Calculated properties

| Compound | System | Method | Remark | Energy of the transition state relative to the neutral dangling bond alone and HF in the gas [eV] |
|---|---|---|---|---|
| a Si dangling bond (backed by three C) near the interface of SiO2 on 4H-SiC(1-100) | 0.2 Å into the 4H-SiC from interface 1, total charge 0, reaction: Si• + HF → Si-F + H | HISS | one path at one site in one model; the released atom ends up bonded, not free; a higher saddle may be missing; not checked against measurements | 0.69 |
| threefold-coordinated Ge with a dangling bond, bonded to two Ge and one Si, near the interface of SiO2 on strain-relaxed Si0.25Ge0.75(001) | 0.5 Å into the Si0.25Ge0.75 from interface 2, total charge 0, reaction: Ge• + HF → Ge-F + H | hybrid DFT (HSE06) | one path at one site in one model; a route with other bond changes is lower; not checked against measurements | 1.87 |
| a Ga dangling bond (backed by two As and one O) near the interface of Al2O3 on Ga-terminated GaAs(001) | 0.5 Å into the GaAs from interface 2, the lower cation-terminated (001) face of GaAs against Al2O3, total charge 0, reaction: Ga• + HF → Ga-F + H | RPBE | one path at one site in one model; the released atom ends up bonded, not free; the top is that of the reactants' approach, before the bond breaks; not checked against measurements | 0.73 |